optB88-vdW//rev-vdW-DF2 predicts that CH$_{3}$Br/Mo(110) (remark: the same calculation in rev-vdW-DF2 missed its lab check on binding energies) has a Gibbs free energy change on adsorption (harmonic) at 200 °C and 10 Pa of 0.18 eV, a Gibbs free energy change on adsorption (harmonic) at 300 °C and 10 Pa of 0.40 eV and a Gibbs free energy change on adsorption (harmonic) at 400 °C and 10 Pa of 0.62 eV.
r²SCAN+rVV10//rev-vdW-DF2 predicts that HCN/Ru(10$\bar{1}$1) (remark: the same calculation in rev-vdW-DF2 missed its lab check on binding energies) has a Gibbs free energy change on adsorption (harmonic) at 200 °C and 10 Pa of -1.43 eV, a Gibbs free energy change on adsorption (harmonic) at 300 °C and 10 Pa of -1.18 eV and a Gibbs free energy change on adsorption (harmonic) at 400 °C and 10 Pa of -0.92 eV.